With PBEsol, we obtain for Hg2Be4SeTe5 [P3m1] a lowest optical phonon at the zone centre (negative if imaginary) of 12.72 cm⁻¹. Calculations on Ag2ZnSiS4 [Pc] with LDA yield a mean electron mass of 0.19 electron masses.